compound	symmetry	system	functional	formation energy [eV]
W8Ti2ZrHf	#156	neutral Ti vacancy defect (Vac_Ti) (next to 3 Ti, 12 W and 1 Zr), 36-atom cell, from the pure elements	SevenNet-0 (machine-learned potential)	4.53
TeSe2	P43212	neutral Se-on-Te antisite, 24-atom cell, Se-rich	DFT (PBE)	0.64
VNbTaN3	#38	neutral vanadium antisite on the Nb site, 30-atom cell, from the pure elements	DFT (PBE)	0.12
FeB-type TiSi	-	neutral Ti antisite on the Si site (Ti_Si), 32-atom cell, Ti-rich	DFT (PBE)	1.18